DFT results

r2SCAN predicts that SnAuRh₂ in No. 225 has an average Bader charge of Rh of -0.28 e, an average Bader charge of Au of -0.30 e and an average Bader charge of Sn of 0.86 e.
r²SCAN+rVV10 gives Pd₄Sr₃Sb₄ in No. 47 a real part of the relative permittivity at 633 nm of 1.7 and an ε2 at 633 nm of 11.
r²SCAN+U gives V₃MgY₄O₁₂ in No. 2 a magnetic moment of 0.00 μB/atom.
HSE06 predicts that AlLiNa₂H₆ in No. 225 has a computed minimum direct energy gap of 3.91 eV and a computed band-gap energy (incl. SOC) of 3.79 eV.
r2SCAN predicts that Mg6RuZn12 in R-3 has an unscreened plasma energy of the conduction electrons of 4.67 eV, a minimum principal-axis bare plasma energy ħω_p,min of 4.10 eV, a lowest plasmon energy ħω_pl of 12.61 eV, a localised surface plasmon Q factor (−ε1/ε2) for 633 nm light of 0.75, an absorptance averaged over the solar spectrum in the opaque limit of 26 % and a VLT (10 nm film) of 17 %.
r²SCAN shifted to the HSE06 gap gives Tl4CdPu3O12 in Im-3m an optical absorption coefficient for vertical transitions at a wavelength of 589 nm of 21 per μm and an ideal solar cell efficiency for a 0.5 μm thick absorber with direct absorption only of 21.9 %.
r2SCAN predicts that ZrMgP₂ in No. 166 has an unsigned quadrupole coupling constant (QCC) of Zr of 5.03 MHz, a highest pure quadrupole resonance frequency of zirconium of 1.51 MHz, a zz component of the P electric-field-gradient tensor in its principal axis system of -0.27 ×10²¹ V/m² and a (Vxx − Vyy)/Vzz at the P site of 0.00.
HSE06 predicts that Pb₂Rb₂Te₂Se in No. 12 has a computed band gap of 1.35 eV.
r2SCAN gives NbTi₆Hf in No. 38 a heat of formation of 0.07 eV per atom.
r2SCAN gives LaPO in Cmcm a heat of formation of -2.54 eV per atom.
r²SCAN+rVV10 gives Ca₆SiBi₂ in No. 189 a silicon site moment of -0.06 μ_B.
r²SCAN+rVV10 gives ScFeCsTe₃ in No. 11 a cell volume per atom of 34.4 Å³ per atom.